Simulation summary

niobium(IV) oxide(001) surface [P21/c, no. 14], 10.1 Å film by LDA -> electron affinity 4.61 eV
Ta3TeS [Cmcm, no. 63] by r2SCAN+D3(BJ) -> density 11.27 g/cm³, mean distance to the nearest neighbour 2.621 Å, lattice constant a 4.739 Å, lattice constant b 18.35 Å, lattice constant c 4.761 Å, mean distance from Te to its 5 nearest neighbours 2.948 Å
MgTaPd6 [P4/mmm], Cu substituting for Mg, 1 in 4 by r2SCAN+rVV10 -> density of states within about 0.4 eV of the Fermi level 0.527 states/eV per atom
MgHg2ZnS4 [R3m], (11-20) surface, 4.0 Å film by HISS -> ionization energy 6.88 eV
Li2BaSrBi2 [P-3m1], (11-20) surface, 7.4 Å film by HSE06 -> mean distance to the nearest neighbour 3.009 Å, distance between the film's outermost nuclei 5.817 Å, shortest distance between two atoms 2.755 Å
Ta4AuSiC2(11-20) surface [P-6m2, no. 187], 4.8 Å film by r²SCAN -> density of states within about 0.2 eV of the Fermi level 0.381 states/eV per atom
MgSn5 [P-62m] by PBEsol -> volume 25.3 Å³ per atom
Mg2LaPd intermetallic [Cmcm, no. 63], (001) surface plane, 12.4 Å film by PBEsol -> surface energy 0.99 J/m²